DFT results

According to DFT (PBEsol), InAgAt₄ in I4̄, no. 82 has an average electron effective mass of 0.16 m_e.